Computed values

Formula & Space group & Functional & Calculated band gap [eV] \\
\hline
zinc chromate(VI) & I-4, tetragonal & HSE06 hybrid DFT & 3.7 \\